Computed values

[r2SCAN] GdKO16Sn12Sr2 (space group P3, #143): V/N = 18.7 Å³ per atom
[r2SCAN+rVV10] Hg2K2Na2S2Se6TlV (space group P2, #3): V/N = 27.4 Å³ per atom
[r2SCAN] Al3CuTi5 (space group P63/mcm, #193): V/N = 16.0 Å³ per atom
[r2SCAN] C8Sc3V6 (space group R-3c, #167): V/N = 10.9 Å³ per atom